{"formula": "TiSi₃O₈", "sg": "No. 166", "case": "R3̄m configuration, 38% heteroatomic pairs", "xc": "DFT-PBEsol", "energy relative to the R3m ordering with 50% unlike pairs [meV atom⁻¹]": 1.290}